[r2SCAN meta-GGA] IrSn in P3̄m1, #164, magnesium atom occupying a tin lattice site (Mg_Sn), substitution level 1/18: density of states N(E) averaged over approximately E_F ± 0.4 eV = 0.404 states/eV per atom
[r2SCAN+D3(BJ)-ATM] Na₆Ca₃Ge₃Se₂Br₁₆ in P1, #1, mid pair: E(pair) − E(isolated defects) = -1.053 eV
[HSE06 hybrid DFT] ordered Mg₀.₅Zn₀.₅S(110) in Pmn2₁, #31, slab thickness = 10.1 Å: theoretical smallest direct gap = 3.872 eV
[SCAN+rVV10] Zr2Ru3In in P4/mmm, neutral Zr vacancy, 24-atom cell, from the pure elements (remark: doubtful: it includes the strain energy of another functional's geometry): formation energy E_f = 6.3 eV
[rev-vdW-DF2] Rb₂CrH₅ in P4/mmm, #123, nickel atom occupying a chromium lattice site (Ni_Cr), substitution level 1/4 (remark: not the ground state): net magnetic moment of the simulation cell (spin only) = 10 μ_B, highest spin moment of any atom = 3.031 μ_B
[DFT (PBEsol)] Zr₆RuBi₂ in P31m, #157, tantalum atom occupying a zirconium lattice site (Ta_Zr) (13-fold site), substitution level 1/18: substitution energy = 1.4 eV
[SevenNet-0 (machine-learned potential)] MoCoNi₂Si₅ in Imm2, #44: VRH shear modulus G = 37.64 GPa, isotropic Young's modulus in the Voigt–Reuss–Hill (VRH) scheme = 105.1 GPa, Hill-averaged Poisson ratio = 0.397, longitudinal wave velocity of the polycrystalline aggregate = 6.226 km/s, transverse acoustic velocity v_T in polycrystalline form = 2.575 km/s, Debye temperature Θ_D from the average sound velocity = 365.1 K
[r2SCAN meta-GGA] Ba₄Zr₃O₁₀ in I4/mmm, #139, cesium atom occupying a barium lattice site (Cs_Ba) (9-fold site), substitution level 1/8: a = 4.203 angstrom, lattice parameter c = 30.70 angstrom, average distance from the dopant site to its 9 nearest neighbors = 2.988 angstrom, per-atom volume change ΔV/V_0 = 1.370 %
[DFT (PBEsol)] ScHfCoZn in P4mm, #99, zirconium atom occupying a hafnium lattice site (Zr_Hf), 12.5% Zr doping (remark: doubtful: the cells may be in different spin or electronic states, so their differences needn't come from the stated change): density of states N(E) averaged over approximately E_F ± 0.4 eV = 0.788 states/eV per atom
[r2SCAN meta-GGA] MnGa₄ in R3̄m, #166, palladium atom occupying a manganese lattice site (Pd_Mn), substitution level 1/6: density of states N(E) averaged over approximately E_F ± 0.4 eV = 0.366 states/eV per atom, spin polarisation near the Fermi level = 26.09 %, net magnetic moment of the simulation cell (spin only) = 1.867 μ_B, highest spin moment of any atom = 2.297 μ_B
[r2SCAN meta-GGA] Ba₂MgCu₂ in P4/mbm, #127, manganese atom occupying a copper lattice site (Mn_Cu), 12.5% Mn doping: density of states N(E) averaged over approximately E_F ± 0.4 eV = 0.730 states/eV per atom, spin polarisation near the Fermi level = -7.55 %, net magnetic moment of the simulation cell (spin only) = 4.003 μ_B, highest spin moment of any atom = 4.308 μ_B
[HSEsol] CuCdHgAlS₄ in I4̄, #82: electron effective mass m* = 0.18 m_e
[DFT (PBEsol)] Co₂Hf₃Ge₄ in C2/m, #12, silicon atom occupying a germanium lattice site (Si_Ge) (3-fold site), substitution level 1/16: substitution energy = -0.6 eV
[HISS] Nb2MnSi2 in P4/mbm, (100) surface, 9.5 Å film (remark: not the ground state; doubtful): net magnetic moment μ = 0.5 Bohr magnetons per atom
[HSE06 hybrid DFT] K₂AgCuF₆ in I4/mmm, #139, neutral missing potassium atom (v_K), simulation box of 30 atoms (remark: doubtful: the cells may differ in a second way, such as a distortion that only some of them made, so their differences needn't come from the stated change): density of states N(E) averaged over approximately E_F ± 0.4 eV = 0.148 states/eV per atom
[DFT (PBEsol)] Ag₄Al₅ in C2/m, #12, palladium atom occupying a silver lattice site (Pd_Ag) (next to 5 Ag and 7 Al), substitution level 1/12 (remark: doubtful): substitution energy = -1.6 eV
[LDA+U] NaMn₃O₆(100) in C2/m, #12, slab thickness = 9.4 Å: highest spin moment of any atom = 3.813 μ_B
[AM05] MoNi4 in I4/m, (101) surface, 11.9 Å film: electron work function = 4.3 eV
[r2SCAN meta-GGA] ordered PtS₀.₂Se₁.₈ in P3m1, #156, neutral missing selenium atom (v_Se) (site 7 of 9), 45 atoms per supercell, pure elements as reference (remark: doubtful: it includes the strain energy of another functional's geometry): formation energy E_f = 1.8 eV
[r2SCAN meta-GGA] Zr4AgZn in P4/mmm: cell volume per atom = 21 Å3/atom
[MACE-MPA-0 (machine-learned potential)] Y₃PtAl₃Ge₂ in P6̄2m, #189: VRH shear modulus G = 44.94 GPa, isotropic Young's modulus in the Voigt–Reuss–Hill (VRH) scheme = 114.5 GPa, elastic constant C11 = 116.9 GPa, elastic constant C12 = 59.20 GPa, elastic constant C13 = 59.51 GPa, elastic constant C33 = 182.4 GPa
[HSE06 hybrid DFT] NbPd5Ag2 in Fmmm: theoretical electronic band gap = 0.0 eV
[DFT (PBEsol)] Ca₂SnO₄ in Pbam, #55, gadolinium atom occupying a calcium lattice site (Gd_Ca), substitution level 1/8 (remark: doubtful): net magnetic moment of the simulation cell (spin only) = 6.958 μ_B, highest spin moment of any atom = 6.826 μ_B
[DD-r2SCANH] Ba₄P₂S in I4₁/amd, #141, neutral missing barium atom (v_Ba), simulation box of 28 atoms (remark: doubtful: differences from other cells or methods may come from unequal k-meshes, smearings or other settings): highest spin moment of any atom = 0.631 μ_B